DFT results

When the NH<sub>2</sub>NH adsorbate on Rh(111) with an existing adlayer of 1.9 C5H4Me per nm² (lateral cell area: 1.57 nm²) is calculated with rev-vdW-DF2 (remark: this method missed its lab check on clean surfaces), the formation energy (against NH3(g) and H2(g)) is 0.83 eV. We ran PBEsol on HSE06 geometries on Zr at the Mg position (ZrMg) in MgO in Fm-3m (charge 0, spin 1, about D4h symmetry, nucleus: Zr with 6 O at 2.21 to 2.28 Å, part of the defect and with the most spin) (remark: not checked against measurements; a mean over unlike nuclei or directions) and found that its quadrupole coupling eQVzz/h of ⁹¹Zr is 17.9 MHz. When the dissociation of adsorbed N<sub>2</sub>O into adsorbed NO and N on N(CH<sub>3</sub>)<sub>2</sub>-precovered Mo(110) (4.5 N(CH<sub>3</sub>)<sub>2</sub> per nm²) (lateral cell area: 1.12 nm²) is calculated with RPBE//rev-vdW-DF2 (remark: the layer rearranges into a higher form than its reference, and a lower one may exist; any barrier to entering the layer is left out; no saddle, as the path falls straight to the products), the energy of the proposed path's top relative to the gas-phase reactant is -0.87 eV. When a shorted metal-ferroelectric-metal structure of Pca2_1 ZrO<sub>2</sub>(111) with Ru(0001) as top and bottom electrodes (6 cation planes thick, hcp Ru strained to fit the film, abrupt single-domain model, polarization counted from cubic fluorite, with 1/2 O removed and 1/2 F added for each outermost cation at its top interface, polarized toward the top interface, planes counted from the interface that the polarization points away from) is calculated with r2SCAN+rVV10 (remark: not checked against measurements), the density of states at the Fermi level in cation plane 1 is 0.094 per eV per cation, the density of states at the Fermi level in cation plane 2 is 0.0051 per eV per cation, the density of states at the Fermi level in cation plane 3 is 0.00029 per eV per cation, the density of states at the Fermi level in cation plane 4 is 0.00030 per eV per cation, the density of states at the Fermi level in cation plane 5 is 0.0068 per eV per cation and the density of states at the Fermi level in cation plane 6 is 0.16 per eV per cation. We ran RPBE ΔSCF on r2SCAN+rVV10 geometries on a C atom (bonded to 2 H, C and Zn) of intact adsorbed ZnEt2 on clean (010)-oriented NiSi surface (Pnma convention, b shorter than a and c) (surface coverage 0.44 nm⁻²) (remark: not checked against measurements; the thin slab distorts; the surface is metastable, as it has a lower form; at best metastable, as a reacted form is lower) and found that its core-level C 1s binding-energy shift (relative to C bonded to 2 H, C and Zn in gaseous ZnEt2, after adding the adsorbate-free surface's work function) is -1.67 eV. When one impact of a neutral 35 eV Ar atom on bare (0001) face of Ru (normal incidence, impact parameter 0.77 Å to a topmost Ru and 1.30 Å to a second Ru 2.0 Å below the top, T = 0 K, at maximum force on the projectile) is calculated with r2SCAN+rVV10 on r2SCAN geometries (remark: not checked against measurements; one trajectory, not a mean), the potential energy (relative to the slab at rest and the projectile far away) is 20.69 eV. When the third transition state in the aqueous cleavage of the Si-Si bond of SiH(OSiH3)(SiH3)-SiH3 (a cluster model of silicon's native oxide) by water (helped by H3PO4) (3 further explicit waters, etchant at 1 mol/L, associative path; at this point: 2 H transfers) is calculated with ωB97M-V/SMD//B3LYP-D4, the intrinsic atomic orbital charge on the central Si is 1.19 e and the intrinsic atomic orbital charge on the leaving Si is -0.10 e. We ran optB88-vdW//rev-vdW-DF2 on Al(C<sub>2</sub>H<sub>5</sub>)<sub>2</sub>Cl on Al/Cu-terminated η2-CuAl(001) (axis setting b < c < a) (remark: the same calculation in rev-vdW-DF2 missed its lab check on binding energies) and found that its harmonic free energy of adsorption at 10 Pa (200 °C) is -0.47 eV, its harmonic free energy of adsorption at 10 Pa (300 °C) is -0.19 eV and its harmonic free energy of adsorption at 10 Pa (400 °C) is 0.08 eV. We ran one-shot HSE06 on r2SCAN+rVV10 orbitals and geometries on an isolated slab with 6 metal-atom layers built from bulk antipolar Pbca ZrO<sub>2</sub> in the (001) orientation (hkl in the 10.1 × 5.3 × 5.1 Å cell setting, 2 HF/53 Å² adsorbed on each face) (remark: not checked against measurements; the bare film is only metastable) and found that its energy change from the bare film (per HF taken up, negative if favorable) is -2.631 eV. When a pair made of Al at the Si position and a C-site vacancy (AlSi–VC) in 3C-SiC in F-43m (lowest-energy configuration for each charge state) is calculated with HSE06 (remark: not checked against measurements), the lowest principal value of the elastic dipole (positive if it expands the crystal) (charge +1, Fermi level at the valence band top) is 0.4 eV, the middle principal value of the elastic dipole (positive if it expands the crystal) (charge +1, Fermi level at the valence band top) is 3.1 eV and the highest principal value of the elastic dipole (positive if it expands the crystal) (charge +1, Fermi level at the valence band top) is 3.1 eV. When Ag at the Ga position (AgGa) in β-Ga<sub>2</sub>O<sub>3</sub> in C2/m (charge +1, spin 1/2, on the Ga site with 6 O at a mean 2.00 Å, about C1 symmetry, nucleus: O with 2 Ga at 1.87 to 2.00 Å and 1 Ag at 2.00 Å, 3.23 Å from the atom with the most spin) is calculated with r2SCAN on HSE06 geometries (remark: in a test radical the isotropic part was over 25% off the all-electron value), the isotropic ¹⁷O hyperfine coupling a is -18.7 MHz and the axial ¹⁷O hyperfine coupling b (A∥ = a + 2b) is -9.13 MHz. We ran B2GP-PLYP-D3(BJ)//ωB97X-D3(BJ) on the gas-phase dissociation P(NHMe)3 → P(NHMe)2 + NHMe (remark: not checked against measurements) and found that its bond dissociation energy at 0 K is 3.22 eV. We ran LDA on rescaled PBEsol geometries on the step edge parallel to [1-10] between (110) terraces of Ir in Fm-3m (single-layer height, without reconstruction) (remark: the same calculation in r2SCAN+rVV10 missed its lab check; not converged with the slab's thickness or the k-mesh; the unreconstructed terrace may be unstable against steps) and found that its step formation energy per length (extrapolated to an isolated step from terraces 5.8 to 13.4 Å wide) is -45.3 meV/Å. We ran r2SCAN+rVV10 on the band of the scissor of CH2 bonded to C and N (mixed with the antisymmetric deformation of CH3 bonded to C; 2 modes per cell) at the reacting site after the step N-H* + Hf(NEtMe)4 → N-Hf(NEtMe)3* + HNEtMe on Si(100)-(2×1), with one NH2 and one H on each dimer, and every NH2 on the same side of the row (1.2 nm² cell) (remark: the product may have lower forms) and found that its harmonic wavenumber (intensity-weighted mean) is 1461 cm-1 and its harmonic wavenumber with D in place of H is 1060 cm-1. When a single B adatom on Ti(0001) is calculated with PBEsol (remark: the same calculation in r2SCAN+rVV10 missed its lab check on barriers; the adatom is metastable, as it's lower once it enters or rearranges the surface; the program warned about an electronic state), the hopping diffusion barrier in the easiest direction is 0.181 eV. When a pair made of Sc at the Hf position and Y at the Hf position (ScHf–YHf) in m-HfO<sub>2</sub> (charge -1, spin 1/2, about C1 symmetry, nucleus: Sc with 7 O at 2.06 to 2.26 Å, part of the defect, 2.15 Å from the atom with the most spin) is calculated with PBEsol on HSE06 geometries (remark: this charge is never the stable one), the net spin on the atom (in its Voronoi cell) is -0.010 electrons.